Simulation summary

When an interstitial He atom in TaPtAl intermetallic (#216) is calculated with DFT-r2SCAN, the binding energy of one added He atom is -1.45 eV, the volume that one added He atom takes up is 2.8 Å³ and the change of the cell's net moment with one He atom added is 0.00 μB.
We ran DFT-r2SCAN on an interstitial He atom in Zr3Ni3CuSn3 intermetallic (#156) and found that its binding energy of one added He atom is -1.51 eV, its volume that one added He atom takes up is 4.0 Å³ and its change of the cell's net moment with one He atom added is 0.00 μB.
When an interstitial He atom in Al6C3N2 (#166) is calculated with DFT-r2SCAN, the binding energy of one added He atom is -1.78 eV, the volume that one added He atom takes up is 3.1 Å³ and the change of the cell's net moment with one He atom added is 0.00 μB.
When an interstitial He atom in high-temperature clinoenstatite (magnesium metasilicate) (#15) is calculated with DFT-r2SCAN, the binding energy of one added He atom is -0.93 eV, the volume that one added He atom takes up is 4.6 Å³ and the change of the cell's net moment with one He atom added is 0.00 μB.